Simulation summary

aluminum (110) (clean starting surface, added fluorine coverage 1.1 nm⁻²), recoil ejection of F from the surface, kick along the outward normal to the F atom, which has 1 F-Al bond to the surface and is outermost, 0.90 nm² cell at 0 K, one trajectory after a recoil of 6.581 eV by r2SCAN molecular dynamics (remark: the fragment may still share charge with the slab where its flight was stopped) → perpendicular kinetic energy E⊥ of F at 6.87 fs 5.15 eV, perpendicular kinetic energy E⊥ of F at 14.92 fs 3.58 eV, perpendicular kinetic energy E⊥ of F at 22.86 fs 2.64 eV, perpendicular kinetic energy E⊥ of F at 34.17 fs 1.75 eV, perpendicular kinetic energy E⊥ of F at 47.46 fs 1.47 eV, perpendicular kinetic energy E⊥ of F at 59.46 fs 1.27 eV